Hf0.5Zr0.5O2:(Ga,Ta) in the polar Pca2₁ phase, on 3.12% and 3.12% of cation sites respectively, 0 GPa, Hf15Zr15GaTaO64 quasirandom supercell, single configuration | GGA-PBEsol | average low-frequency dielectric constant at constant strain 24.8 | static dielectric constant along the long a axis at fixed strain 21.4 | static relative permittivity εr along the b axis at constant strain 27.3 | clamped static relative permittivity along the polar axis c 25.5